formula, symmetry, system, functional, work function [eV]
B2 ZrPd, No. 221, (110) face, r²SCAN+rVV10, 3.81
La5P4Se, Immm, (011) surface, r²SCAN+rVV10, 3.13